Calculated properties

r2SCAN+rVV10 run on clean Ru(0001) surface, surface Ru atom (bonded to H and 9 Ru; level with the adsorbate-free surface's top heavy atom) beside reacted GaEt3 (split into C2H5Ga (on Ru) and 2 × C2H5 (on Ru)), coverage 0.99 × 10¹⁴ cm⁻² (remark: other products may be lower) finished: length of the Ru–H bond = 2.05 Å, minimum bond distance r_min(Ru–Ru) = 2.56 Å, maximum Ru–Ru bond length = 2.74 Å